DFT results

HfSi3C4 in P3m1, P = 1.5 GPa by mBJ -> theoretical band-gap energy 1.56 eV